Simulation summary

According to r2SCAN on HSE06 geometries, W substituting for Hf in ferroelectric orthorhombic HfO2 (charge -2, spin 1, about C1 symmetry, nucleus: Hf with 7 O at 2.04 to 2.30 Å and 1 W at 2.88 Å, 2.88 Å from the atom with the most spin) (remark: this charge is never the stable one; the electron may be partly the host's own) has a Voronoi spin population of the atom of -0.033 electrons.
According to PBEsol on HSE06 geometries, a pair made of Be substituting for Si and H at an interstitial site in 4H-SiC (4H polytype, charge 0, spin 1/2, on the quasi-cubic site of Si, about C1 symmetry, nucleus: Si with 4 C at 1.87 to 1.90 Å, 1.87 Å from the atom with the most spin) has a Voronoi spin population of the atom of 0.006 electrons.
According to PBEsol on HSE06 geometries, a pair made of Hf substituting for La and Hf substituting for La in hexagonal La2O3 (charge -1, spin 1/2, about C1 symmetry, nucleus: La with 7 O at 2.35 to 3.13 Å, 3.65 Å from the atom with the most spin) (remark: this charge is never the stable one; the cell is far too small for this state) has a Voronoi spin population of the atom of 0.124 electrons.
At the PBEsol on HSE06 geometries level, Fe on Al's site in wurtzite AlN (P63mc) (charge 0, spin 5/2, about C3v symmetry, nucleus: Fe with 4 N at 1.95 to 1.97 Å, part of the defect and with the most spin) shows a Voronoi spin population of the atom of 3.814 electrons.
According to DD-PBE0 on HSE06 geometries, Ga on Si's site next to Te on Si's site in diamond cubic Si (Fd-3m) (charge 0, spin 1/2, about C3v symmetry, nucleus: Ga with 3 Si at 2.37 Å and 1 Te at 2.72 Å, part of the defect, 4.32 Å from the atom with the most spin) (remark: the cell is far too small for this state; sensitive to the k-mesh) has a Voronoi spin population of the atom of 0.016 electrons.
At the DD-PBE0 on HSE06 geometries level, a pair made of N substituting for O and an O monovacancy in bixbyite Y2O3 (charge 0, spin 1/2, about C1 symmetry, nucleus: Y with 5 O at 2.18 to 2.27 Å, 4.21 Å from the atom with the most spin) shows a Voronoi spin population of the atom of 0.200 electrons.
At the PBEsol on HSE06 geometries level, Ta substituting for Ga in GaP (gallium phosphide) (charge 0, spin 1, about Td symmetry, nucleus: Ga with 4 P at 2.35 to 2.37 Å, 3.89 Å from the atom with the most spin, mean of 12 alike) shows a Voronoi spin population of the atom of 0.025 electrons.
According to PBEsol on HSE06 geometries, a Bi-vacancy complex in Ge (at the measured lattice, charge 0, spin 1/2, about Cs symmetry, nucleus: Ge with 4 Ge at 2.45 to 2.48 Å, 4.2 Å from the atom with the most spin, mean of 2 alike) (remark: probably depends on the cell's size; sensitive to the k-mesh) has a Voronoi spin population of the atom of 0.018 electrons.
According to DD-PBE0 on HSE06 geometries, Mn on Ga's site next to Sn on Ga's site in wurtzite GaN (P63mc) (charge 0, spin 5/2, about C1 symmetry, nucleus: Mn with 4 N at 2.05 to 2.09 Å, part of the defect and with the most spin) has a Voronoi spin population of the atom of 4.517 electrons.
At the HSE06 level, Hg substituting for Si in zincblende SiGe (F-43m) (an ordered alloy, charge +1, spin 3/2, about Td symmetry, nucleus: Ge with 3 Si at 2.38 Å and 1 Hg at 2.59 Å, 2.59 Å from the atom with the most spin, mean of 4 alike) (remark: the ground state is unsure; probably depends on the cell's size; sensitive to the k-mesh) shows a Voronoi spin population of the atom of 0.250 electrons, an integrated s spin density inside the atomic PAW sphere of 0.007 electrons, a p-projected spin magnetization within the atom's PAW sphere of 0.138 electrons and a d-orbital spin population in the atom's PAW sphere of 0.005 electrons.
At the DD-PBE0 on HSE06 geometries level, Cl on O's site next to Sr on Zr's site in monoclinic ZrO2 (P21/c) (charge -2, spin 1/2, on the O site with 3 Zr at a mean 2.09 Å, about C1 symmetry, nucleus: Zr with 7 O at 2.06 to 2.30 Å, 3.09 Å from the atom with the most spin) shows a Voronoi spin population of the atom of 0.189 electrons.
At the PBEsol on HSE06 geometries level, Hg on Si's site in α-quartz SiO2 (P3221) (charge -1, spin 1/2, about C2 symmetry, nucleus: Si with 4 O at 1.58 to 1.64 Å, 3.38 Å from the atom with the most spin, mean of 2 alike) shows a Voronoi spin population of the atom of 0.004 electrons.